alpha-Al2O3, substitutional Sb impurity at the Al site, charge -1, spin 1/2, about C3 symmetry, nucleus: Sb with 3 O at 2.08 Å, part of the defect and with the most spin by HSE06 → net f spin on the atom (in its PAW sphere) -0.001 electrons
monoclinic ZrO2 (space group P21/c, #14), substitutional C impurity at the O site, charge +1, spin 1/2, on the O site with 3 Zr at a mean 2.09 Å, about C1 symmetry, nucleus: Zr with 6 O at 2.05 to 2.30 Å and 1 C at 2.50 Å, 2.5 Å from the atom with the most spin by HSE06 (remark: this charge is never the stable one) → net f spin on the atom (in its PAW sphere) 0.001 electrons